Calculated properties

formula	space group	theory	remark	alloy formation enthalpy from the F-43m parent compounds MgSe and CaSe [meV/atom]
CaMg7Se8	F-43m	MS2	doubtful: it includes the strain energy of another functional's geometry	21.76
Ca₅MgSe₆	Cm	r2SCAN+rVV10	doubtful: it includes the strain energy of another functional's geometry	13.91